Computed values

1. Ta3V2Ru [P4/mmm]: r2SCAN meta-GGA DOS at the Fermi level 0.87 per eV per atom
2. La$_{2}$Zn$_{3}$GaGe$_{4}$ [#115]: r2SCAN meta-GGA DOS at the Fermi level 0.30 per eV per atom